First-principles data

- Hf2Ti2CN3 [Pmm2], neutral Ti vacancy (next to 2 C and 4 N), 32-atom cell, from the pure elements: PBE defect formation energy 4.34 eV
- AlBa$_{2}$O$_{6}$Ta [P4/mmm, #123]: PBEsol calculated largest eigenvalue gap in the neighborhood of the Fermi level 0.801 eV, calculated gap between the highest occupied and lowest unoccupied levels 0.801 eV
- 2H-MoSe$_{2}$, neutral Se antisite on the Mo site, 24 atoms per supercell: HSE06 calculated gap between the highest occupied and lowest unoccupied levels 0.000 eV
- Te, thin film exposing the (10$\bar{1}$1) face, about 15 Å thick, with sulfur in place of the outermost tellurium: PBEsol DOS within ~0.2 eV of E$_{F}$ 0.435 states/eV per atom
- Ge$_{6}$PbSi$_{5}$ [P3m1, #156], As dopant on a Ge site (site 2 of 6), 1-in-18 replacement: AM05 (remark: doubtful) DOS within ~0.4 eV of E$_{F}$ 0.212 states/eV per atom
- Si$_{2}$Sn [P3m1, #156], neutral Si vacancy defect (next to 1 Si and 3 Sn), 24 atoms per supercell: PBEsol calculated gap between the highest occupied and lowest unoccupied levels 0.000 eV
- La$_{2}$S$_{3}$ [Pnma, #62]: PBEsol+D3 calculated smallest valence-to-conduction band gap at the same k-point 0.651 eV; vs experiment: La2S3 (γ, Th3P4-defect structure, I-43d): optical gap 2.8 eV
- θ-Al$_{2}$O$_{3}$(100) slab, d$_{slab}$ = 5.8 Å: HSE06@PBE calculated E$_{gap}$ 5.98 eV; vs experiment: bulk Al2O3 (θ, C2/m): band gap 7.4 eV